optB88-vdW//rev-vdW-DF2 run on reaction Mo((CH3)3CN)2(N(CH3)2)2* → Mo(CH3C(CH2)(CH3)N)((CH3)3CN)(N(CH3)2)2* + H* on Mo(110) precovered with 24.0 B per nm², 1.75 nm² cell (remark: the same calculation in rev-vdW-DF2 missed its lab check on clean surfaces' barriers; the search may have missed a lower arrangement of the layer) finished: ETS − EIS, with the adsorbed reactant as initial state = 1.61 eV, TS energy vs. gas-phase reactant = -2.49 eV
ωB97X-D3(BJ) run on gaseous RuCpMe⁺, doublet, cation of: (cyclopentadienyl)(methyl)ruthenium finished: zero-point vibrational energy (ZPVE) = 3.282 eV
r²SCAN run on a-InGaZnO (In:Ga:Zn = 2:1:3), Ga atom (bonded to 4 O at 1.82 to 1.88 Å), defect-free, quenched sample 1 (remark: such values missed their lab check; a learned potential made the glass) finished: ⁷¹Ga quadrupole coupling constant (C_Q) = 15.4 MHz, electric field gradient asymmetry parameter = 0.38
PBEsol on r2SCAN+rVV10 geometries run on freestanding Hf0.5Zr0.5O2 membrane with (-101) faces and 8 cation layers, derived from the monoclinic P21/c polymorph, Hf and Zr in alternate planes, with 3 NH3 taken up on each face per 35 Å² cell (remark: not checked against measurements; some molecules are loosely bound and turn easily; sensitive to the arrangement of H) finished: absolute vacuum-level difference between the two surfaces = 0.00 eV
r²SCAN run on amorphous InGaZnO4 (cooled at 3 K/ps), O atom (bonded to 3 Ga; 2.54 Å from the defect) at an O vacancy holding two H (charge +2; as one H on metal and a hydroxyl; the missing O was bonded to 3 Ga; nearest metals Ga at 1.6 Å, Ga at 2.1 Å, Ga at 2.7 Å, Ga at 2.9 Å and In at 3.4 Å) (remark: such values missed their lab check; a learned potential made the glass; includes a lasting rearrangement of the glass) finished: C_Q(¹⁷O) = 5.15 MHz, electric field gradient asymmetry parameter = 0.58
scalar-relativistic LDA run on Pt + Au system (two neutral atoms in free space), lowest electronic state found, relative to the separate atoms (remark: not checked against measurements; lacks spin-orbit coupling, which matters here) finished: interatomic potential at 2 Å = -0.888 eV, interatomic potential at 2.2 Å = -2.951 eV, interatomic potential at 2.4 Å = -3.367 eV
RPBE//rev-vdW-DF2 run on the reaction Ir(CH2CHCH2)3* → Ir(CH2CHCH2)2(CH2CHCH)* + H* on Al/Ir-terminated IrAl(110) (remark: the barrier may be too low, as DFT didn't follow the whole path; the reactant is unbound in this method, so this means little) finished: ETS − EIS, with the adsorbed reactant as initial state = 0.32 eV
DD-PBE0 run on single water molecule incorporated molecularly or as two hydroxyl groups in amorphous indium gallium zinc oxide (In:Ga:Zn = 3:1:2), at a site beside a void where it rests at charge 0 as two hydroxyls, with O bonded to Zn at 2.06 Å, In at 2.14 Å, and O bonded to Ga at 1.96 Å, In at 2.34 Å, Fermi level at the conduction band minimum, against water vapour (remark: a learned potential made the glass; not checked against measurements, and a related check on crystals missed; without dispersion; one site in one model) finished: ΔEf (charge 0) = -0.74 eV